Simulation summary

hydrogen-covered Si(001) with a (2×1) reconstruction, reaction SnCl2(g) + H* → SnHCl2* (insertion in a surface bond) at a surface Si atom, in-plane supercell area of 2.36 nm²
functional: transition-state theory on r²SCAN+rVV10
remark: not checked against measurements
decadic logarithm of the rate of passage over the barrier (s⁻¹ per empty site) starting from gas at 1 Torr and 400 °C: -5.3
decadic logarithm of the rate of passage over the barrier (s⁻¹ per empty site) starting from gas at 1 Torr and 600 °C: -3.7
decadic logarithm of the rate of passage over the barrier (s⁻¹ per empty site) starting from gas at 1 Torr and 800 °C: -2.6
decadic logarithm of the rate of passage over the barrier (s⁻¹ per empty site) starting from gas at 1 Torr and 1000 °C: -1.8
decadic logarithm of the unimolecular rate constant (s⁻¹) for reaction of the adsorbed complex at 400 °C: 1.9
decadic logarithm of the unimolecular rate constant (s⁻¹) for reaction of the adsorbed complex at 600 °C: 4.5